According to ωB97X-D3(BJ), the gas-phase oxidative addition Ir(hfac)(CO)2 + CH4 → IrH(hfac)(CH3)(CO)2 (hfac: hexafluoroacetylacetonate) has a Hirshfeld charge of Ir in the first reactant of 0.10 e, a second reactant's reacting C–H bond length of 1.10 Å, a Mayer's bond order for the reacting carbon-hydrogen bond in the second-listed reactant of 1.00 and a charge on the carbon centre in the second reactant by Hirshfeld partitioning of -0.17 e.